When SnGe3Si2N8 (Pm) (+1% biaxial strain in the (010) plane) is calculated with MACE-MPA-0+D3(BJ) (machine-learned potential), the energy difference ΔE with respect to the unstrained lattice is 2.702 meV atom⁻¹ and the average in-plane normal stress (+ tensile, − compressive) is 3.422 GPa. We ran PET-MAD-S 1.6 (machine-learned potential) on CsF₃Tl (Fm3̄m) ((001) in-plane biaxial strain of -2%) and found that its energy difference ΔE with respect to the unstrained lattice is 4.805 meV atom⁻¹ and its average in-plane normal stress (+ tensile, − compressive) is -1.827 GPa. When MgO₄Zn₃ (Cm) ((100) in-plane biaxial strain of -1.2%) is calculated with MACE-MPA-0 (machine-learned potential), the energy difference ΔE with respect to the unstrained lattice is 2.401 meV atom⁻¹ and the average in-plane normal stress (+ tensile, − compressive) is -2.635 GPa. When Co₂Nb (Fd3̄m) ((111) in-plane biaxial strain of -0.5%) is calculated with PET-OMat-S (machine-learned potential), the energy difference ΔE with respect to the unstrained lattice is 0.814 meV atom⁻¹ and the average in-plane normal stress (+ tensile, − compressive) is -2.126 GPa. When CoNiSe₂ (P3̄m1) ((0001) in-plane biaxial strain of +2%) is calculated with PET-OMat-S (machine-learned potential), the energy difference ΔE with respect to the unstrained lattice is 6.335 meV atom⁻¹ and the average in-plane normal stress (+ tensile, − compressive) is 3.300 GPa. We ran PET-OMat-S (machine-learned potential) on Co₄F₃Li₃O₄ (I4/mmm) ((001) in-plane biaxial strain of +2%) and found that its energy difference ΔE with respect to the unstrained lattice is 4.904 meV atom⁻¹ and its average in-plane normal stress (+ tensile, − compressive) is 3.956 GPa. When AsNb₂P (Cm) (+1% uniaxial deformation along [001]) is calculated with PET-OMat-S (machine-learned potential), the energy difference ΔE with respect to the unstrained lattice is 1.060 meV atom⁻¹ and the applied uniaxial stress (σ > 0 for tension) is 1.964 GPa. When Al₇As₈Ga (P4̄m2) ((001) in-plane biaxial strain of +3%) is calculated with PET-OMat-S+D3(BJ) (machine-learned potential), the energy difference ΔE with respect to the unstrained lattice is 13.03 meV atom⁻¹ and the average in-plane normal stress (+ tensile, − compressive) is 2.983 GPa. We ran PET-OMat-S (machine-learned potential) on Mg₂O₅Zn₃ (R3m) ((0001) in-plane biaxial strain of -0.8%) and found that its energy difference ΔE with respect to the unstrained lattice is 1.188 meV atom⁻¹ and its average in-plane normal stress (+ tensile, − compressive) is -1.943 GPa. When WO3 (P-421m) (+2% biaxial strain in the (001) plane) is calculated with PET-OMat-S (machine-learned potential) (remark: doubtful), the energy difference ΔE with respect to the unstrained lattice is 14.30 meV atom⁻¹ and the average in-plane normal stress (+ tensile, − compressive) is 6.739 GPa. We ran MACE-MPA-0 (machine-learned potential) on FeIn₄MnO₈ (F4̄3m) ((001) in-plane biaxial strain of +1%) (remark: not the ground state) and found that its energy difference ΔE with respect to the unstrained lattice is 1.439 meV atom⁻¹ and its average in-plane normal stress (+ tensile, − compressive) is 1.657 GPa. When S₂SeZn₃ (P3m1) ((0001) in-plane biaxial strain of +2.4%) is calculated with Stillinger-Weber (force field), the energy difference ΔE with respect to the unstrained lattice is 9.743 meV atom⁻¹ and the average in-plane normal stress (+ tensile, − compressive) is 3.140 GPa. We ran LDA on GeS₂Se₂Si (C2) (-0.5% uniaxial deformation along [001]) and found that its energy difference ΔE with respect to the unstrained lattice is 0.066 meV atom⁻¹ and its applied uniaxial stress (σ > 0 for tension) is -0.127 GPa. When GeSn (Pmma) (-0.8% uniaxial deformation along [100]) is calculated with GFN1-xTB (tight binding), the energy difference ΔE with respect to the unstrained lattice is 0.100 meV atom⁻¹ and the applied uniaxial stress (σ > 0 for tension) is -0.377 GPa. We ran SevenNet-0 (machine-learned potential) on MgO (magnesium oxide) (Fm3̄m) ((001) in-plane biaxial strain of +1.6%) and found that its energy difference ΔE with respect to the unstrained lattice is 3.551 meV atom⁻¹ and its average in-plane normal stress (+ tensile, − compressive) is 3.609 GPa. We ran CHGNet 0.3.0 (machine-learned potential) on MnO₆SnTi₂ (R3) ((0001) in-plane biaxial strain of +1%) and found that its energy difference ΔE with respect to the unstrained lattice is 1.814 meV atom⁻¹ and its average in-plane normal stress (+ tensile, − compressive) is 2.299 GPa. We ran PBE+D3 on SnGeO4 (Cmmm) (+1.2% uniaxial strain along [010]) and found that its energy difference ΔE with respect to the unstrained lattice is 1.716 meV atom⁻¹ and its applied uniaxial stress (σ > 0 for tension) is 4.011 GPa. We ran PBE on MgSe₂Zn (P3m1) (-0.5% uniaxial deformation along [11̄00]) and found that its energy difference ΔE with respect to the unstrained lattice is 0.124 meV atom⁻¹ and its applied uniaxial stress (σ > 0 for tension) is -0.274 GPa. We ran PBEsol on LaSiGeTaO8 (I-4m2) (-0.75% biaxial strain in the (100) plane) and found that its energy difference ΔE with respect to the unstrained lattice is 2.146 meV atom⁻¹ and its average in-plane normal stress (+ tensile, − compressive) is -3.523 GPa. When Al₂MnTe₄ (I4̄2m) (+5.4% shear deformation between [001] and [100]) is calculated with MACE-MPA-0 (machine-learned potential), the energy difference ΔE with respect to the unstrained lattice is 5.674 meV atom⁻¹ and the τ is 1.042 GPa. We ran LDA on AlGaP₂ (R3m) ((0001) in-plane biaxial strain of +2.4%) and found that its energy difference ΔE with respect to the unstrained lattice is 13.75 meV atom⁻¹ and its average in-plane normal stress (+ tensile, − compressive) is 4.457 GPa. We ran PBEsol on epsilon-Ag₃Sn ((010) in-plane biaxial strain of +1.5%) (remark: doubtful) and found that its energy difference ΔE with respect to the unstrained lattice is 3.656 meV atom⁻¹. We ran modified Tersoff (force field) on hexagonal diamond silicon (P6₃/mmc) (+2.4% strain along [11̄00], no Poisson relaxation) and found that its energy difference ΔE with respect to the unstrained lattice is 6.955 meV atom⁻¹ and its applied uniaxial stress (σ > 0 for tension) is 4.551 GPa. When AgCuSe (copper silver selenide) (Cmcm) (+1.8% shear deformation between [001] and [100]) is calculated with MACE-MPA-0+D3(BJ) (machine-learned potential), the energy difference ΔE with respect to the unstrained lattice is 0.349 meV atom⁻¹ and the τ is 0.323 GPa.